Calculated properties

Task: estimate the HSE06+D3(BJ) result for a sheet of W4MoS6Te4 (Cm) (2 layers).
Answer: calculated minimum direct band gap 1.315 eV and mh* (harmonic average over directions) 1.941 mₑ

Q: What does PBEsol+D3(BJ) give for an isolated sheet of I2Mg2Se (P-3m1) (layer count 1)?
A: The calculated minimum direct band gap is 3.005 eV.

Task: estimate the r2SCAN+D3(BJ) result for BiScTe3 (R3m).
Answer: calculated minimum direct band gap 1.231 eV

Q: What does vdW-DF-cx give for Cl6Li2Te (P-31m)?
A: The calculated minimum direct band gap is 2.825 eV.